DFT results

Ir2Rh3Ag in P3m1, on the lattice of Ir2Co3Ag; OFR2; density of states within about 0.2 eV of the Fermi level: 1.066 states/eV per atom
Cs2KVCl6 in Fm-3m; AM05 (remark: doubtful: the average over energy may be far from the value at the Fermi level itself, and can even change the other way); density of states within about 0.2 eV of the Fermi level: 0.786 states/eV per atom
Hf3Sn in No. 221; HSE12; density of states within about 0.2 eV of the Fermi level: 0.468 states/eV per atom; mean Fermi velocity: 5.063 10⁵ m/s
VNbCN in C2/m, at 9 GPa; r2SCAN meta-GGA; density of states within about 0.2 eV of the Fermi level: 0.351 states/eV per atom
Co4Pt5Cu in P4/mmm, +2% biaxial strain in the (001) plane; DFT (PBEsol); density of states within about 0.2 eV of the Fermi level: 1.100 states/eV per atom; spin polarisation near the Fermi level: -62.99 %; largest spin moment on one atom: 1.918 μB; orbital moment of the most magnetic element: 0.083 μB; energy relative to the unstrained cell: 10.18 meV/atom; mean in-plane stress, positive in tension: 5.859 GPa
AlPd3 in No. 225; AM05; density of states within about 0.2 eV of the Fermi level: 0.388 states/eV per atom; mean Fermi velocity: 6.204 10⁵ m/s
ordered Hf0.5Zr0.5Co2 in No. 216; HSE06 hybrid DFT; density of states within about 0.2 eV of the Fermi level: 0.736 states/eV per atom
CoNb6 in No. 139, -0.75% uniaxial strain along [001]; DFT (PBEsol); density of states within about 0.2 eV of the Fermi level: 1.016 states/eV per atom; energy relative to the unstrained cell: 0.627 meV/atom; uniaxial stress, positive in tension: -1.554 GPa
LaPo in Fm-3m; HSE06 hybrid DFT; density of states within about 0.2 eV of the Fermi level: 0.606 states/eV per atom; mean Fermi velocity: 7.951 10⁵ m/s
GeHfNbSi in No. 11; DFT (PBEsol); density of states within about 0.2 eV of the Fermi level: 0.425 states/eV per atom
GaNiPdSc in No. 216; HSE06 hybrid DFT; density of states within about 0.2 eV of the Fermi level: 0.394 states/eV per atom; mean Fermi velocity: 7.685 10⁵ m/s
ordered YTa0.5Nb0.5Sn in No. 115, +4.5% shear strain between [110] and [001]; MVS; density of states within about 0.2 eV of the Fermi level: 0.926 states/eV per atom